Simulation summary

hexagonal Zr<sub>4</sub>AlC<sub>2</sub>S in #187 by DFT-r2SCAN → mean interband ε2 from 800 to 2500 nm 30
hexagonal EuAgSb in #194 by r2SCAN+rVV10 → mean interband ε2 from 800 to 2500 nm 7.2
Pd6Pt5Cu in Cmmm by DFT-r2SCAN → mean interband ε2 from 800 to 2500 nm 66
BaAu2BiSb in P21/m by r2SCAN+rVV10 → mean interband ε2 from 800 to 2500 nm 26
monoclinic ScZrC in #12 by DFT-r2SCAN → mean interband ε2 from 800 to 2500 nm 20
orthorhombic Pd<sub>6</sub>Cu<sub>5</sub>Ag in #65 by DFT-r2SCAN → mean interband ε2 from 800 to 2500 nm 23
Zr2Ir2Ga in C2/c by DFT-r2SCAN → mean interband ε2 from 800 to 2500 nm 39
tetragonal LaNi<sub>2</sub>RuB in #123 by DFT-r2SCAN → mean interband ε2 from 800 to 2500 nm 26
orthorhombic Er<sub>5</sub>Sb<sub>3</sub> in #62 by r2SCAN+rVV10 → mean interband ε2 from 800 to 2500 nm 27
rhombohedral Sc<sub>4</sub>Ru<sub>3</sub>Ag in #166 by DFT-r2SCAN → mean interband ε2 from 800 to 2500 nm 36
tetragonal SrAu<sub>2</sub>Si<sub>2</sub> in #139 by DFT-r2SCAN → mean interband ε2 from 800 to 2500 nm 17
orthorhombic La<sub>2</sub>Ir<sub>3</sub>Ge<sub>5</sub> in #72 by DFT-r2SCAN → mean interband ε2 from 800 to 2500 nm 28
tetragonal Mg<sub>3</sub>TaPd<sub>12</sub> in #123 by DFT-r2SCAN → mean interband ε2 from 800 to 2500 nm 42
tetragonal TiTa<sub>3</sub>Mn<sub>4</sub> in #123 by DFT-r2SCAN → mean interband ε2 from 800 to 2500 nm 15
hexagonal Zr<sub>2</sub>Ni<sub>3</sub>Si in #194 by DFT-r2SCAN → mean interband ε2 from 800 to 2500 nm 48
orthorhombic La<sub>3</sub>Pd<sub>2</sub>Sn<sub>3</sub> in #63 by DFT-r2SCAN → mean interband ε2 from 800 to 2500 nm 27
Ta8Tc in I4/mmm by DFT-r2SCAN → mean interband ε2 from 800 to 2500 nm 34
orthorhombic La<sub>2</sub>Zn<sub>3</sub>Ga<sub>5</sub> in #72 by DFT-r2SCAN → mean interband ε2 from 800 to 2500 nm 38
cubic LaYMgAg in #216 by DFT-r2SCAN → mean interband ε2 from 800 to 2500 nm 31
hexagonal Ba<sub>4</sub>SrAl<sub>5</sub>Sn in #187 by DFT-r2SCAN → mean interband ε2 from 800 to 2500 nm 22
Au8Zn3Al2 in Cmmm by DFT-r2SCAN → mean interband ε2 from 800 to 2500 nm 45
tetragonal Ca<sub>2</sub>Ag<sub>3</sub>GaSn<sub>4</sub> in #115 by DFT-r2SCAN → mean interband ε2 from 800 to 2500 nm 22
hexagonal Ta<sub>2</sub>RhGa<sub>3</sub> in #194 by DFT-r2SCAN → mean interband ε2 from 800 to 2500 nm 34
La3Cd2As6 in C2/m by DFT-r2SCAN → mean interband ε2 from 800 to 2500 nm 7.8
tetragonal FeNiRh<sub>4</sub>Ga<sub>2</sub> in #123 by DFT-r2SCAN → mean interband ε2 from 800 to 2500 nm 22
V5Mn4Co in P4/mmm by DFT-r2SCAN → mean interband ε2 from 800 to 2500 nm 36
orthorhombic Y<sub>2</sub>IrB<sub>6</sub> in #55 by DFT-r2SCAN → mean interband ε2 from 800 to 2500 nm 19
La2RuAl3 in R-3m by DFT-r2SCAN → mean interband ε2 from 800 to 2500 nm 44
monoclinic Ca<sub>2</sub>Au<sub>7</sub>Zn<sub>2</sub> in #12 by DFT-r2SCAN → mean interband ε2 from 800 to 2500 nm 42
orthorhombic CoGa<sub>3</sub> in #63 by DFT-r2SCAN → mean interband ε2 from 800 to 2500 nm 33
trigonal Ti<sub>2</sub>VCo<sub>3</sub> in #164 by DFT-r2SCAN → mean interband ε2 from 800 to 2500 nm 26
rhombohedral Sc<sub>8</sub>As<sub>3</sub>NS<sub>3</sub> in #166 by DFT-r2SCAN → mean interband ε2 from 800 to 2500 nm 15